Task: estimate the r²SCAN result for Ti6MnP2 (P31m).
Answer: lattice constant a 6.821 Å and lattice constant c 3.292 Å

Q: What does r²SCAN give for IrPd3Ge2Si2 (Pm)?
A: The lattice constant a is 5.615 Å, the lattice constant b is 3.510 Å, the lattice constant c is 6.207 Å and the β of the conventional cell is 90.43 °.

Q: What does GGA-PBEsol give for a (10-10) slab of Ca3IrAl3Si2 (with a thickness of about 12 Å, orientation given in the ordered crystal's own axes)?
A: The lattice constant a is 4.303 Å, the lattice constant b is 6.843 Å, the mean distance to the nearest neighbour is 2.713 Å and the height between the outermost atoms is 11.05 Å.

Task: estimate the r²SCAN result for Zn substituting for Ag in Mg4RhAg (P4/mmm) (1 in 4).
Answer: lattice constant a 3.246 Å, lattice constant c 10.15 Å, mean distance from the doped site to its 8 nearest neighbours 2.829 Å and change in volume per atom -0.499 %

Task: estimate the r²SCAN result for a Ba dopant on a Rb site (Ba_Rb) in Rb2MnBr4 (I4/mmm) (1 in every 8 substituted).
Answer: lattice constant a 5.306 Å, lattice constant c 16.95 Å, mean distance from the doped site to its 9 nearest neighbours 3.452 Å and change in volume per atom -1.139 %

Q: What does r²SCAN give for body-centered cubic vanadium metal?
A: The lattice constant a is 2.983 Å, the density is 6.372 g/cm³, the mean distance to the nearest neighbour is 2.584 Å and the shortest distance between two atoms is 2.584 Å.
Measurements on V (Im-3m) find a = 3.024 Å (bcc, 298 K, average of selected determinations) and a density of 5.96 g/cm³ (bcc, 293 K).

Task: estimate the GGA-PBEsol result for an Y dopant on a Sr site (Y_Sr) in double perovskite Sr2GdNbO6 (dopant: Y, 12.5%).
Answer: lattice constant a 5.752 Å, lattice constant b 5.904 Å, lattice constant c 9.996 Å, mean distance from the doped site to its 8 nearest neighbours 2.506 Å and change in volume per atom -1.007 %

Q: What does r²SCAN give for Ti3Bi (Pm-3n)?
A: The lattice constant a is 5.291 Å.

Q: What does r2SCAN+D3(BJ) give for NbWSnS6 (Cm)?
A: The lattice constant a is 12.40 Å, the lattice constant b is 3.352 Å, the lattice constant c is 9.907 Å, the density is 5.394 g/cm³, the mean distance to the nearest neighbour is 2.459 Å and the β of the conventional cell is 118.5 °.

Q: What does r²SCAN give for InAl5Sb6 (Pm)?
A: The lattice constant a is 7.643 Å, the lattice constant b is 4.417 Å, the lattice constant c is 10.81 Å, the density is 4.461 g/cm³, the mean distance to the nearest neighbour is 2.683 Å and the β of the conventional cell is 90.01 °.

Task: estimate the GGA-PBEsol result for Mg2CdZn2Se5 (P1).
Answer: lattice constant a 4.123 Å, lattice constant b 4.123 Å and lattice constant c 17.11 Å

Q: What does r²SCAN give for a Ge dopant on a Pt site (Ge_Pt) in fluorite-type PtSn2 (Fm-3m) (1 in every 8 substituted)?
A: The lattice constant a is 6.530 Å, the mean distance from the doped site to its 8 nearest neighbours is 2.911 Å and the change in volume per atom is 2.272 %.